Simulation summary

Sc2ZrIn (I4/mmm) / BEEF-vdW / volume 22.9 Å³ per atom
Ta-Nb-Au compound Ta3Nb2Au (P4/mmm, No. 123) / r2SCAN+SOC / volume 17.8 Å³ per atom
SrCaPdNiAs4 (P1, No. 1) / MACE-MPA-0 (machine-learned potential) / volume 20.7 Å³ per atom
Hf2Nb2Ta3TiC8 (P1, No. 1) / MACE-MPA-0 (machine-learned potential) / volume 11.4 Å³ per atom
lithium calcium gallium fluoride (LiCaGaF6) (P312, No. 149) / PBEsol / volume 12.1 Å³ per atom
Hf3Ir3Co3Al2In (Imm2, No. 44) / SevenNet-0 (machine-learned potential) / volume 15.5 Å³ per atom
Cu2Cd3HgGa2Se8 (C2) / r²SCAN / volume 25.3 Å³ per atom
CaAg2SiSe4 (I222) / HSE06 / volume 24.9 Å³ per atom
TiAlBrCl5 (P1, No. 1) / MACE-MPA-0 (machine-learned potential) / volume 23.5 Å³ per atom
copper silver cadmium iodide (CuAg3Cd2I8) (C2, No. 5) / PBEsol / volume 35.1 Å³ per atom
Ag2HgGeSeTe3 (Cm, No. 8) / PET-MAD-S 1.6 (machine-learned potential) / volume 30.8 Å³ per atom
vacancy-ordered double perovskite Cs2SnBr6 (Fm-3m) / MACE-MPA-0+D3(BJ) (machine-learned potential) / volume 35.9 Å³ per atom
BaCaCdAsBi (Cmc2_1, No. 36) / PET-OMAD-S (machine-learned potential) / volume 30.6 Å³ per atom
W2S2SeTe (Cm, No. 8) / HSE06+D3 / volume 20.2 Å³ per atom
Li3Nb2VCo3Al3 (Cc, No. 9) / HSE06 / volume 12.7 Å³ per atom
La-Zn-Pb compound La5ZnPb3 (P6_3/mcm, No. 193) / PBEsol / volume 30.7 Å³ per atom